gas-phase reaction BH2(OMe) → BH + MeOH; transition-state theory on r2SCAN-D4//PBE0-D3(BJ) (remark: not checked against measurements; the saddle lies below the separated products; the program warned about an electronic state); log10 k_uni (s⁻¹) in the high-pressure limit at 200 °C: -39.9; log10 k_uni (s⁻¹) in the high-pressure limit at 300 °C: -29.9; log10 k_uni (s⁻¹) in the high-pressure limit at 400 °C: -22.8
bare (110)-oriented tungsten surface, ordered monolayer of the thiol C10H5F17S (R-SH → RS* + ½ H2, R = 1H,1H,2H,2H-perfluorodecyl), 1-molecule cell, 2.83 molecules/nm²; rev-vdW-DF2 (remark: this kind of calculation missed its lab check; such tilts were far too large); polar angle of the tail axis measured from the substrate normal: 45 °
amorphous-phase Ta3N5, one H2O molecule, min.-energy site, 1 cell, d(center–nearest atom) = 2.36 Å in pristine glass, min. contact d(H···N) = 1.85 Å; PBE0-D3(BJ) on r2SCAN+rVV10 geometries (remark: not checked against measurements; a learned potential made the glass; bonds of the glass change; for the intact gas, which may also react with the glass); insertion energy (from the gas phase, negative when bound): -0.53 eV
clean InP(001)-2×4 with mixed dimers, reaction Sb(CH3)3(g) → Sb(CH3)2* + CH3* (dissociative adsorption; Sb(CH3)2 goes to the In atom and CH3 to the P atom) at the two atoms of one dimer (bare In and bare P), 2.77 nm² cell; transition-state theory on HSE06-D3(BJ)//r2SCAN+rVV10 (remark: r2SCAN+rVV10 missed its lab check on barriers); log10 of the gas-surface reaction rate in s⁻¹ per free site at a reactant gas pressure of 1 Torr and 400 °C: -11.0; log10 of the gas-surface reaction rate in s⁻¹ per free site at a reactant gas pressure of 1 Torr and 550 °C: -8.6; log10 of the gas-surface reaction rate in s⁻¹ per free site at a reactant gas pressure of 1 Torr and 700 °C: -7.0; log10 of the rate constant in s⁻¹ from the adsorbed state at 400 °C: -6.4; log10 of the rate constant in s⁻¹ from the adsorbed state at 550 °C: -2.9; log10 of the rate constant in s⁻¹ from the adsorbed state at 700 °C: -0.4